Relaxed structures from a DFT study of La on Hf's site next to W on Hf's site in HfO2 (P21/c)

They can include metastable forms and reference structures, such as a clean host or a free molecule. Learned potentials proposed many of the starting structures, and made any amorphous part.

A periodic cell (Hf46LaO96W, charge +1), relaxed in r2SCAN:
144
Lattice="-4.2421 10.3633 -5.2226 4.2421 10.3633 5.2226 11.0983 -5.1817 -5.2226" pbc="T T T"
La 7.817 7.661 -9.008
O 6.162 6.372 -7.822
O 6.69 3.899 -7.717
O 6.554 9.228 -7.669
O 8.468 1.749 -6.996
O 3.349 6.924 -7.012
O 8.734 6.981 -6.795
Hf 0.023 7.976 -6.758
Hf 5.086 2.819 -6.747
Hf 5.076 7.988 -6.733
Hf 7.278 0.226 -6.31
Hf 2.201 5.391 -6.314
Hf 7.273 5.372 -6.265
Hf 2.194 10.579 -6.307
Hf 7.241 10.628 -6.318
O 9.042 4.364 -6.065
O 9.107 9.441 -6.105
O -1.136 9.486 -6.096
O 8.929 -0.884 -6.048
O 3.928 4.325 -6.021
O 3.919 9.514 -6.03
O 10.778 -3.925 -5.452
O 10.874 6.628 -5.402
O 5.709 1.368 -5.316
O 10.851 1.396 -5.332
O 0.628 6.502 -5.33
O 5.725 6.54 -5.285
O 0.621 11.698 -5.309
O 5.731 11.706 -5.344
O 10.847 11.667 -5.327
O 6.245 3.882 -5.111
O 1.152 9.006 -5.124
O 6.244 9.041 -5.099
O 8.001 0.877 -4.401
O 2.928 6.037 -4.398
O 8.026 6.032 -4.386
O -2.177 10.998 -4.424
O 2.928 11.226 -4.401
O 8.056 11.21 -4.436
Hf -0.434 10.115 -4.155
Hf 9.703 -0.179 -4.15
Hf 4.643 4.977 -4.111
Hf 9.742 4.953 -4.128
Hf 4.651 10.144 -4.128
Hf 9.774 10.174 -4.095
Hf 9.792 15.334 -4.134
Hf 6.839 2.386 -3.681
Hf 11.975 2.391 -3.707
Hf 11.996 7.544 -3.682
Hf 1.766 7.552 -3.694
Hf 6.862 7.568 -3.686
Hf 1.764 12.733 -3.677
Hf 6.885 12.744 -3.699
Hf 11.998 12.736 -3.69
O -1.579 8.554 -3.46
O 8.599 8.637 -3.451
O 8.611 -1.757 -3.444
O 3.48 3.459 -3.391
O 8.583 3.463 -3.434
O 3.491 8.628 -3.423
O 3.485 13.82 -3.425
O 8.607 13.817 -3.424
O -1.295 13.792 -3.232
O 10.403 6.433 -2.76
O 5.283 1.257 -2.704
O 10.392 1.311 -2.733
O 0.191 6.435 -2.716
O 5.296 6.435 -2.698
O 5.316 11.62 -2.738
O 10.399 11.616 -2.715
O 0.157 11.651 -2.673
O 5.309 16.789 -2.735
O 5.815 -1.251 -2.514
O 0.685 3.922 -2.537
O 5.783 3.925 -2.478
O 10.903 3.926 -2.504
O 0.697 9.115 -2.504
O 5.793 9.11 -2.495
O 10.9 9.115 -2.519
O 5.808 14.284 -2.509
O 0.783 14.203 -2.309
O 2.473 1.733 -1.764
O 7.601 1.739 -1.797
O 12.73 1.689 -1.813
O 2.51 6.904 -1.782
O 7.606 6.928 -1.785
O 12.697 6.902 -1.809
O 2.535 12.059 -1.809
O 7.615 12.095 -1.806
O 2.519 17.279 -1.792
Hf -0.922 2.811 -1.552
Hf 4.205 2.798 -1.5
Hf 9.323 2.819 -1.528
Hf -0.898 8.002 -1.533
Hf 4.225 7.995 -1.523
Hf 9.335 7.99 -1.53
Hf 4.24 13.163 -1.53
W -0.862 13.226 -1.448
Hf 1.336 0.165 -1.106
Hf 1.292 5.406 -1.103
Hf 6.448 5.404 -1.085
Hf 11.553 5.382 -1.083
Hf 1.341 10.578 -1.101
Hf 6.443 10.581 -1.09
Hf 1.38 15.783 -1.062
O 8.164 4.336 -0.824
O 13.25 4.274 -0.805
O 3.051 9.5 -0.818
O 8.173 9.516 -0.831
O 3.083 14.681 -0.801
O 2.977 4.249 -0.723
O 4.86 6.522 -0.102
O 9.986 6.515 -0.127
O 4.866 11.69 -0.126
O 0.092 3.994 -0.045
O 10.465 3.841 0.109
O 5.351 3.864 0.149
O 5.364 9.025 0.113
O 10.459 9.031 0.103
O 0.235 9.079 0.113
O 0.175 14.178 0.092
O 5.383 14.196 0.101
O 0.237 19.351 0.103
O 2.03 5.983 0.848
O 7.169 6.034 0.819
O 12.295 6.029 0.817
O 2.034 11.204 0.815
O 7.173 11.217 0.821
O 2.047 16.36 0.845
Hf 3.826 5.044 1.067
Hf 8.902 4.964 1.087
Hf 3.787 10.142 1.084
Hf 8.901 10.149 1.088
Hf 3.815 15.32 1.087
Hf 6.027 7.569 1.529
Hf 11.122 7.553 1.508
Hf 5.999 12.73 1.522
O 2.62 8.611 1.791
O 7.751 8.613 1.773
O 2.603 13.808 1.781
O 4.461 6.405 2.516
O 4.433 11.611 2.459
O 4.918 9.078 2.717
Hf 3.342 7.972 3.708

A periodic cell (Hf46LaO96W, net moment 1 μB), relaxed in r2SCAN:
144
Lattice="-4.2421 10.3633 -5.2226 4.2421 10.3633 5.2226 11.0983 -5.1817 -5.2226" pbc="T T T"
La 7.802 7.653 -8.98
O 6.115 6.368 -7.833
O 6.699 3.906 -7.722
O 6.535 9.232 -7.666
O 8.475 1.729 -7.008
O 3.337 6.931 -7.007
O 8.646 6.933 -6.793
Hf 0.018 7.974 -6.758
Hf 5.099 2.826 -6.749
Hf 5.073 7.986 -6.729
Hf 7.276 0.224 -6.321
Hf 2.199 5.391 -6.31
Hf 7.308 5.408 -6.278
Hf 2.193 10.582 -6.303
Hf 7.274 10.607 -6.308
O -1.136 9.486 -6.099
O 9.085 9.461 -6.073
O 8.926 -0.89 -6.048
O 3.926 4.328 -6.027
O 9.028 4.309 -6.035
O 3.911 9.511 -6.026
O 10.776 -3.925 -5.454
O 10.828 6.56 -5.351
O 5.71 1.359 -5.324
O 10.854 1.385 -5.331
O 0.626 6.504 -5.329
O 5.725 6.537 -5.287
O 0.618 11.699 -5.311
O 5.737 11.699 -5.341
O 10.851 11.673 -5.332
O 6.236 3.868 -5.111
O 1.149 9.005 -5.12
O 6.232 9.036 -5.092
O 8.001 0.875 -4.408
O 2.929 6.036 -4.396
O 8.008 6.003 -4.351
O -2.173 11.002 -4.432
O 2.925 11.222 -4.397
O 8.052 11.209 -4.414
Hf -0.435 10.115 -4.151
Hf 9.703 -0.18 -4.148
Hf 4.655 4.975 -4.121
Hf 9.752 4.957 -4.131
Hf 4.651 10.146 -4.129
Hf 9.773 10.154 -4.122
Hf 9.789 15.334 -4.135
Hf 6.847 2.391 -3.688
Hf 11.981 2.38 -3.706
Hf 1.764 7.549 -3.689
Hf 11.976 7.539 -3.697
Hf 6.863 7.563 -3.687
Hf 1.758 12.743 -3.675
Hf 6.885 12.743 -3.697
Hf 11.995 12.732 -3.694
O -1.581 8.557 -3.455
O 8.6 -1.753 -3.443
O 8.589 3.447 -3.426
O 3.482 3.46 -3.397
O 3.491 8.625 -3.421
O 8.597 8.627 -3.443
O 3.503 13.801 -3.439
O 8.609 13.817 -3.425
O -1.278 13.75 -3.275
O 5.286 1.259 -2.708
O 10.398 1.309 -2.735
O 0.196 6.427 -2.716
O 5.294 6.435 -2.698
O 10.396 6.433 -2.736
O 0.174 11.636 -2.675
O 5.317 11.62 -2.734
O 10.4 11.617 -2.724
O 5.303 16.788 -2.733
O 5.81 -1.249 -2.513
O 0.686 3.918 -2.534
O 5.788 3.928 -2.489
O 10.907 3.929 -2.506
O 0.694 9.111 -2.498
O 5.792 9.112 -2.492
O 10.899 9.112 -2.528
O 5.81 14.287 -2.507
O 0.813 14.278 -2.416
O 2.477 1.736 -1.768
O 7.601 1.737 -1.791
O 12.725 1.707 -1.8
O 2.506 6.909 -1.773
O 7.597 6.94 -1.77
O 12.695 6.9 -1.814
O 2.524 12.077 -1.799
O 7.614 12.105 -1.797
O 2.514 17.282 -1.795
Hf -0.927 2.809 -1.555
Hf 4.21 2.802 -1.506
Hf 9.33 2.81 -1.53
Hf -0.896 7.995 -1.528
Hf 4.222 7.998 -1.52
Hf 9.333 7.99 -1.529
W -0.852 13.205 -1.484
Hf 4.236 13.165 -1.531
Hf 1.337 0.172 -1.106
Hf 1.301 5.396 -1.094
Hf 6.448 5.401 -1.088
Hf 11.55 5.385 -1.084
Hf 1.32 10.591 -1.09
Hf 6.446 10.586 -1.092
Hf 1.364 15.777 -1.078
O 8.172 4.34 -0.831
O 13.25 4.282 -0.81
O 3.049 9.509 -0.821
O 8.175 9.523 -0.832
O 3.085 14.69 -0.812
O 2.993 4.258 -0.73
O 4.865 6.521 -0.101
O 9.979 6.516 -0.119
O 4.869 11.694 -0.127
O 0.092 3.99 -0.042
O 10.468 3.838 0.109
O 5.367 3.859 0.118
O 5.364 9.028 0.111
O 10.458 9.028 0.102
O 0.248 9.061 0.114
O 0.199 14.169 0.072
O 5.38 14.198 0.102
O 0.238 19.354 0.099
O 7.164 6.025 0.825
O 12.288 6.029 0.818
O 2.044 11.214 0.814
O 7.171 11.215 0.824
O 2.05 16.363 0.838
O 2.033 5.965 0.866
Hf 3.849 5.023 1.088
Hf 8.902 4.96 1.085
Hf 3.786 10.145 1.08
Hf 8.903 10.152 1.087
Hf 3.804 15.319 1.085
Hf 6.024 7.57 1.526
Hf 11.118 7.553 1.51
Hf 5.999 12.734 1.522
O 2.622 8.615 1.788
O 7.754 8.611 1.767
O 2.599 13.805 1.776
O 4.449 6.436 2.511
O 4.435 11.615 2.457
O 4.922 9.088 2.714
Hf 3.344 7.978 3.706

A periodic cell (Hf46LaO96W, charge -1, net moment 2 μB), relaxed in r2SCAN:
144
Lattice="-4.2421 10.3633 -5.2226 4.2421 10.3633 5.2226 11.0983 -5.1817 -5.2226" pbc="T T T"
Hf 7.757 7.596 -8.939
O 6.098 6.517 -8.066
O 6.518 3.777 -7.871
O 6.659 9.142 -7.737
O 8.5 7.127 -7.056
O 8.472 1.743 -7.013
O 3.363 6.919 -7.008
Hf 5.03 2.768 -6.757
Hf -0.019 7.992 -6.741
Hf 5.11 7.981 -6.743
La 7.374 5.305 -6.354
Hf 7.304 0.208 -6.318
Hf 2.191 5.396 -6.316
Hf 2.198 10.574 -6.299
Hf 7.311 10.593 -6.313
O 3.91 4.334 -6.051
O 9.077 9.574 -6.064
O 9.038 -0.863 -6.034
O -1.194 9.496 -6.012
O 3.924 9.497 -6.036
O 9.285 4.238 -5.855
O 10.862 -3.843 -5.374
O 5.723 1.276 -5.354
O 10.861 1.326 -5.329
O 0.618 6.522 -5.337
O 10.837 6.51 -5.296
O 0.62 11.695 -5.323
O 5.722 11.702 -5.344
O 10.86 11.712 -5.328
O 5.657 6.584 -5.228
O 6.088 3.717 -5.052
O 1.115 9.026 -5.105
O 6.265 9.045 -5.12
O 8.039 0.857 -4.41
O 2.898 6.01 -4.391
O -2.194 11.22 -4.383
O 2.926 11.202 -4.394
O 8.039 11.235 -4.406
O 8.187 6.054 -4.201
Hf 9.737 15.324 -4.163
Hf 9.763 -0.21 -4.128
Hf 4.644 4.962 -4.118
W 9.853 4.956 -4.103
Hf -0.462 10.147 -4.12
Hf 4.67 10.131 -4.145
Hf 9.763 10.141 -4.137
Hf 6.88 2.365 -3.684
Hf 12.006 2.375 -3.698
Hf 6.889 7.53 -3.677
Hf 11.979 7.543 -3.691
Hf 1.771 7.553 -3.705
Hf 1.763 12.73 -3.695
Hf 6.835 12.735 -3.72
Hf 11.965 12.731 -3.706
O -1.576 13.835 -3.485
O 8.57 -1.698 -3.413
O 3.473 3.444 -3.414
O 8.6 3.451 -3.418
O 3.498 8.612 -3.438
O -1.683 8.691 -3.355
O 8.593 8.66 -3.41
O 3.491 13.793 -3.441
O 8.488 13.852 -3.435
O 5.299 1.254 -2.716
O 10.416 1.277 -2.726
O 0.204 6.42 -2.732
O 5.293 6.419 -2.681
O 10.42 6.451 -2.678
O 0.183 11.617 -2.706
O 5.274 11.604 -2.726
O 10.405 11.575 -2.724
O 5.296 16.802 -2.717
O 5.79 -1.251 -2.492
O 0.689 3.921 -2.501
O 5.789 3.924 -2.476
O 10.908 3.957 -2.529
O 0.686 9.097 -2.508
O 5.798 9.099 -2.508
O 10.919 9.089 -2.494
O 0.714 14.311 -2.505
O 5.773 14.29 -2.504
O 2.499 1.732 -1.783
O 7.607 1.732 -1.773
O 12.72 1.764 -1.783
O 2.488 6.932 -1.786
O 12.738 6.906 -1.801
O 2.484 12.107 -1.788
O 7.568 12.081 -1.807
O 2.495 17.288 -1.785
O 7.572 6.961 -1.73
Hf -0.888 2.81 -1.53
Hf 4.228 2.807 -1.518
Hf 9.321 2.829 -1.539
Hf -0.837 7.937 -1.521
Hf 4.228 7.986 -1.525
Hf 9.328 7.989 -1.514
Hf -0.867 13.206 -1.537
Hf 4.217 13.161 -1.527
Hf 1.321 0.219 -1.088
Hf 1.344 5.389 -1.088
Hf 6.432 5.4 -1.078
Hf 11.533 5.42 -1.087
Hf 1.321 10.569 -1.068
Hf 6.424 10.561 -1.088
Hf 1.332 15.77 -1.079
O 3.075 4.347 -0.837
O 8.153 4.334 -0.81
O 13.264 4.329 -0.831
O 3.081 9.529 -0.839
O 8.159 9.513 -0.809
O 3.059 14.692 -0.825
O 4.866 6.531 -0.097
O 9.953 6.517 -0.097
O 4.872 11.698 -0.117
O 5.365 3.842 0.116
O 0.25 3.865 0.101
O 10.457 3.851 0.087
O 0.414 9.027 0.145
O 5.368 9.027 0.108
O 10.47 9.014 0.113
O 0.259 14.213 0.119
O 5.359 14.201 0.107
O 0.251 19.4 0.078
O 2.072 6.043 0.814
O 7.155 6.022 0.849
O 12.264 6.059 0.798
O 2.088 11.242 0.808
O 7.173 11.22 0.819
O 2.081 16.411 0.818
Hf 3.813 4.985 1.085
Hf 8.891 4.968 1.09
Hf 3.793 10.152 1.08
Hf 8.904 10.151 1.084
Hf 3.792 15.317 1.081
Hf 6.005 7.564 1.53
Hf 11.112 7.564 1.535
Hf 6.005 12.734 1.524
O 2.651 8.626 1.795
O 7.732 8.629 1.798
O 2.615 13.817 1.792
O 4.433 6.448 2.514
O 4.437 11.62 2.486
O 4.944 9.118 2.715
Hf 3.361 8 3.696
